Computed values

At the r²SCAN level, tetragonal Sc2ZrGaC (space group P4/mmm) shows an average DOS within approximately ±0.2 eV of the Fermi level of 0.376 states/eV per atom, an intraband plasma frequency ω_p (isotropic average) of 3.185 eV, an intraband plasma energy for polarisation parallel to the basal plane of 2.904 eV, a c-axis Drude plasma frequency of 3.683 eV, a ρ_0λ averaged over transport directions of 21.07 10⁻¹⁶ Ω m² and a (ρλ)_ab of 24.66 10⁻¹⁶ Ω m². According to HSE, monoclinic NiTi (space group P21/m) (+2% strain applied along the [100] axis) has an average DOS within approximately ±0.2 eV of the Fermi level of 0.316 states/eV per atom and a mean magnitude of the group velocity on the Fermi surface of 3.945 10⁵ m/s. According to MS-B86bl, hexagonal dihafnium sulfide (Hf2S) (space group P63/mmc) (+0.75% biaxial strain parallel to (0001)) has an average DOS within approximately ±0.2 eV of the Fermi level of 0.420 states/eV per atom, a total energy per atom referenced to zero strain of 1.313 meV per atom and a mean in-plane normal stress in the tension-positive convention of 1.716 GPa. At the AM05 level, orthorhombic Zr3VN4 (space group Pmm2) shows an average DOS within approximately ±0.2 eV of the Fermi level of 0.479 states/eV per atom. At the MS-PBEl level, CaTiNi2 (space group P4/mmm) shows an average DOS within approximately ±0.2 eV of the Fermi level of 0.684 states/eV per atom and a mean magnitude of the group velocity on the Fermi surface of 3.323 10⁵ m/s. According to r²SCAN, cubic V3Ru (space group Pm-3n) (remark: doubtful: the average over energy may be far from the value at the Fermi level itself, and can even change the other way) has an average DOS within approximately ±0.2 eV of the Fermi level of 0.775 states/eV per atom. At the PBEsol+SOC level, CrNiIrPt (space group Pmmm) shows an average DOS within approximately ±0.2 eV of the Fermi level of 1.334 states/eV per atom, a maximum local spin moment of 2.184 μB and a highest atom-resolved orbital moment m_L in absolute value of 0.088 μB. At the optB88-vdW level, tetragonal LaNiSn (space group P4/nmm) shows an average DOS within approximately ±0.2 eV of the Fermi level of 0.692 states/eV per atom. According to LDA, Hf2Ge (space group I4/mcm) (+4.5% shear strain between [001] and [110]) has an average DOS within approximately ±0.2 eV of the Fermi level of 0.406 states/eV per atom. According to LDA+SOC, tetragonal TiCuAl2 (space group P4/mmm) (in the unit cell of ScCuAl2) has an average DOS within approximately ±0.2 eV of the Fermi level of 0.540 states/eV per atom. At the GGA-PBEsol level, CoPtNiAl3 (space group P4mm) shows an average DOS within approximately ±0.2 eV of the Fermi level of 0.489 states/eV per atom, a polycrystalline shear modulus in the Voigt-Reuss-Hill approximation of 74.46 GPa, a modulus of elasticity (Hill average) of 197.6 GPa, a C11 of 262.3 GPa, a C12 of 138.0 GPa and a C13 of 171.0 GPa. At the MS-PBEl level, monoclinic Pd2AgAu (space group P2/m) shows an average DOS within approximately ±0.2 eV of the Fermi level of 0.602 states/eV per atom and a mean magnitude of the group velocity on the Fermi surface of 4.739 10⁵ m/s. According to HSE, TiTa3 (space group Cmcm) has an average DOS within approximately ±0.2 eV of the Fermi level of 1.238 states/eV per atom. At the r²SCAN+rVV10 level, B11 TiAu (space group P4/nmm) shows an average DOS within approximately ±0.2 eV of the Fermi level of 0.505 states/eV per atom and a mean magnitude of the group velocity on the Fermi surface of 4.423 10⁵ m/s. At the GGA-PBEsol level, tetragonal Ca4GaP (space group P4/mmm) shows an average DOS within approximately ±0.2 eV of the Fermi level of 0.529 states/eV per atom, a polycrystalline shear modulus in the Voigt-Reuss-Hill approximation of 19.58 GPa, a modulus of elasticity (Hill average) of 49.88 GPa, a C11 of 58.35 GPa, a C12 of 38.00 GPa and a C13 of 14.49 GPa. At the LDA level, monoclinic HfTaGe4 (space group C2/m) shows an average DOS within approximately ±0.2 eV of the Fermi level of 0.444 states/eV per atom. At the LDA level, orthorhombic Sn5Ge2Si3 (space group Imm2) shows an average DOS within approximately ±0.2 eV of the Fermi level of 0.083 states/eV per atom. At the HSE level, ScY3Ag2 (space group P4/mmm) (on the lattice of LaY3Ag2) shows an average DOS within approximately ±0.2 eV of the Fermi level of 0.989 states/eV per atom. At the AM05 level, tetragonal ScZrSn (space group I4mm) shows an average DOS within approximately ±0.2 eV of the Fermi level of 1.549 states/eV per atom and a mean magnitude of the group velocity on the Fermi surface of 2.310 10⁵ m/s. According to TPSS, tetragonal TiNbSi2As2 (space group P4mm) has an average DOS within approximately ±0.2 eV of the Fermi level of 0.308 states/eV per atom. At the optB88-vdW level, MoTe2 (space group Pnnm) shows an average DOS within approximately ±0.2 eV of the Fermi level of 0.502 states/eV per atom. At the r²SCAN+D3(BJ) level, rhombohedral Ti3Mg2 (space group R-3m) shows an average DOS within approximately ±0.2 eV of the Fermi level of 1.010 states/eV per atom, a degree of spin polarisation around E_F of -4.22 % and a maximum local spin moment of 1.033 μB. At the LDA level, tetragonal FeCuN (space group P4/nmm) (at 8 gigapascals) shows an average DOS within approximately ±0.2 eV of the Fermi level of 1.046 states/eV per atom, a degree of spin polarisation around E_F of -42.93 % and a maximum local spin moment of 1.893 μB. According to r²SCAN, orthorhombic AgCu2Al (space group Pmm2) has an average DOS within approximately ±0.2 eV of the Fermi level of 0.256 states/eV per atom, a mean magnitude of the group velocity on the Fermi surface of 11.11 10⁵ m/s, an intraband plasma frequency ω_p (isotropic average) of 8.274 eV and a ρ_0λ averaged over transport directions of 8.476 10⁻¹⁶ Ω m².